crystal, space group, system, method, remark, substitution energy [eV]
ordered GaP0.25Sb0.75, "R3m, rhombohedral", "Mg-for-Ga substitution (site 1 of 4), 1 of 16 replaced", SG4, doubtful: it includes the strain energy of another functional's geometry, 0.49
ZnAl5S8, F-43m, "P substituting for S (next to 3 Al and 1 Zn), 1 in 32", LDA, doubtful: it includes the strain energy of another functional's geometry, 0.82